Computed values

Compound	Space group	Functional	Result
Al5Ag2Sr	Immm, #71	DFT-r2SCAN	unscreened free-carrier plasma energy ħω_p 5.34 eV; lowest principal unscreened plasma frequency 4.56 eV; lowest bulk plasmon energy 13.06 eV; solar absorptance of an opaque sample 37 %; fraction of daylight transmitted by a 10-nm-thick film 12 %; hyperbolic bandwidth 0.00 eV
Zr6NS	R32	DFT-r2SCAN	imaginary part of the interband dielectric function at 3 eV 14; imaginary part of the interband dielectric function at 5 eV 7.1
Rh2Ni6Mn	C2/m, #12	DFT-r2SCAN	enthalpy of formation -0.06 eV atom⁻¹
La4GeBiTe2	P2/m, #10	r2SCAN+rVV10	Drude plasma frequency 3.08 eV; root-mean-square Fermi velocity 6.43 ×10⁵ m/s; ρλ 33.6 ×10⁻¹⁶ Ω m²; smallest intraband plasma frequency 2.99 eV; ħω_p (max) 3.15 eV; ρλ product along the best axis 32.7 ×10⁻¹⁶ Ω m²
SnCaBa	Pnma, #62	DFT-r2SCAN	effective hole mass parallel to a 0.61 m₀; hole mass along the b-axis 0.65 m₀; effective mass of holes in the c direction 4.2 m₀
TiSi2O6	Pbca, #61	r2SCAN with spin–orbit coupling	valence-band spin splitting Δv 0.00 meV; spin-splitting parameter α of the valence band 0.00 eV Å; spin splitting ΔCB 0.00 meV; spin-splitting strength α in the conduction band 0.00 eV Å
PuNaK2F8	I4/mmm, #139	r2SCAN+U	shortest Pu–F bond length 2.18 Å; shortest Na–F bond length 2.48 Å; shortest K–F bond length 2.65 Å
rubidium guanidinate	Pnma, #62	r2SCAN+rVV10	elastic constant C11 43.7 GPa; elastic constant C12 15.1 GPa; elastic constant C13 23.7 GPa; elastic constant C22 61.1 GPa; elastic constant C23 13.3 GPa; elastic constant C33 45.7 GPa
Mg23La6Se	Fm-3m, #225	DFT-r2SCAN	reflectance at 450 nm 61 %; reflectance at 550 nm 69 %; reflectance at 633 nm 70 %; reflectance at 650 nm 70 %
AgYS2	P-421m, #113	DFT-r2SCAN	bandgap (r2SCAN, SOC not included) 1.63 eV
In2Ba3Ge2	Immm, #71	DFT-r2SCAN	enthalpy of formation -0.66 eV atom⁻¹
Cs2LiIrF6	Fm-3m	DFT-r2SCAN	shortest Ir–F bond length 2.04 Å; shortest Li–F bond length 2.25 Å; shortest Cs–F bond length 3.03 Å
MnCaTe2	P-3m1, #164	r2SCAN+rVV10 shifted to the HSE06 gap	refractive index perpendicular to the c axis at 589 nm 3.18; c-axis refractive index at 589 nm 3.19
Al3FeSr	Pm-3m, #221	DFT-r2SCAN	Drude plasma frequency 1.95 eV; root-mean-square Fermi velocity 3.90 ×10⁵ m/s; ρλ 53.2 ×10⁻¹⁶ Ω m²; current spin polarization 38 %
AgRbCsP	Ama2, #40	r2SCAN+rVV10	principal EFG component Vzz at the Cs site -6.43 ×10²¹ V/m²; asymmetry parameter η of the Cs EFG tensor 0.06; absolute value of the nuclear quadrupole coupling constant of cesium 0.533 MHz; highest Cs NQR frequency 0.114 MHz; principal EFG component Vzz at the Rb site -3.82 ×10²¹ V/m²; asymmetry parameter η of the Rb EFG tensor 0.20
PdTi2ZrO	I4/mcm, #140	DFT-r2SCAN	enthalpy of formation -1.45 eV atom⁻¹